When intermetallic MnNi5Ga4 [P4/mmm] is calculated with DFT-PBEsol, the mass per unit volume is 8.789 g/cm3, the average nearest-neighbor distance is 2.481 Å, the a is 2.899 Å, the lattice parameter c is 14.10 Å and the mean bond length between the Ga site and its 8 nearest neighbours is 2.489 Å.
We ran DFT-r2SCAN on gold mercury aluminum selenide (AuHg2AlSe4) [I-42m] and found that its mass per unit volume is 7.277 g/cm3, its average nearest-neighbor distance is 2.504 Å, its a is 6.017 Å, its lattice parameter c is 11.86 Å and its mean bond length between the Au site and its 4 nearest neighbours is 2.621 Å.